First-principles data

Within PBEsol ΔSCF on r2SCAN+rVV10 geometries, a C atom (bonded to 2 H, O and C; one of 5 alike) of intact adsorbed Nb(OEt)5 on hydroxylated α-Al2O3(0001) surface with 15.3 bridging OH groups per nm² (areal coverage of 0.73 per square nanometer) (remark: not checked against measurements) is found to have a core-level C 1s binding-energy shift (relative to C bonded to 2 H, O and C in gaseous Nb(OEt)5) of -0.88 eV. Within r2SCAN ΔSCF on r2SCAN+rVV10 geometries, a C atom (bonded to O and Co, and to O of the surface; one of 2 alike) of intact adsorbed CoCp(CO)2 on clean monoclinic HfO2(001) surface (areal coverage of 0.95 per square nanometer) (remark: not checked against measurements; the surface is metastable, as it has a lower form; a bond of the surface opens; less sure, as electrons probably drifted into a level that the hole pulls down) is found to have a core-level C 1s binding-energy shift (relative to C bonded to O and Co in gaseous CoCp(CO)2) of -0.14 eV and a final-state (screening) part of the C 1s shift (relative to C bonded to O and Co in gaseous CoCp(CO)2) of -1.76 eV. An added C atom (bonded to 2 O at 1.34 Å and 1 Si at 1.82 Å; 1.2 Å into the amorphous SiO2 from the interface) at interstitial C (charge -1; spin moment 1 μB; 1.2 Å into the amorphous SiO2 from the interface) in a stack of SiO2-covered 4H-SiC(1-100) was studied in r2SCAN ΔSCF on HSE06 geometries (remark: atoms' shifts narrowly missed their lab check; one small model of the interface; the mean of any spin-split line; includes a move of the unpaired electrons, which photoemission may not show; includes this model's interface dipole), where its C 1s core-level shift relative to the mean binding energy inside defect-free 4H-SiC equals 2.39 eV.